Simulation summary

Al2GaO6Sc [R3, rhombohedral] was studied in PBE (remark: doubtful: it includes the strain energy of another functional's geometry), where its energy of mixing from GaAl3O6 and GaSc3O6 in the R3 structure equals 33.66 meV/atom.